Calculated properties

Zr2TiGa2(100) slab (space group P4/mbm, tetragonal), 7.0-Å-thick slab
functional: HSE06
theoretical band-gap energy: 0.00 eV

CrPd3Au (space group C2/c), (001) surface, 6.8 Å film
functional: HSE06
remark: not the ground state; doubtful: it includes the strain energy of another functional's geometry
E_surf: 1.15 J/m2

ZrTiSnS6, sheet
functional: HSEsol
theoretical largest gap near E_F: 1.335 eV
theoretical occupied-unoccupied gap: 1.335 eV

Y2HfN3 (space group I4/mmm, tetragonal)
functional: PET-OMAD-S (machine-learned potential)
remark: without LO-TO splitting
maximum zone-center phonon frequency (no LO-TO splitting): 578 cm-1

ordered Mg0.5Zn0.5In2SiN4 (space group Amm2, orthorhombic)
functional: LDA
hole conductivity effective mass (directional harmonic mean): 1.028 m_0

L12 trinickel silicide, point defect Pd_Ni, substitution level 1/24
functional: r2SCAN+rVV10
remark: doubtful: it includes the strain energy of another functional's geometry
substitution energy: 0.49 eV

Ti5GeSi2 (space group Fmmm), neutral Ge-on-Ti antisite (14-fold site), 32-atom cell, from the pure elements
functional: PET-OMat-S (machine-learned potential)
E_form: 1.77 eV

MnFeAl(110) slab (space group I4mm, tetragonal), 9.4-Å-thick slab
functional: PET-OMat-S (machine-learned potential)
E_surf: 2.25 J/m2